Calculated properties

When Cd₂SeTe [#123] (pressure: 1.5 GPa) is calculated with r²SCAN, the DOS near EF (about ±0.2 eV) is 0.270 states/eV per atom, the average vF is 4.234 10⁵ m/s, the isotropic shear modulus μ (Hill approximation) is 29.47 GPa, the Young's modulus (Voigt–Reuss–Hill average) is 77.17 GPa, the elastic stiffness constant C11 is 102.1 GPa and the elastic stiffness constant C12 is 57.17 GPa.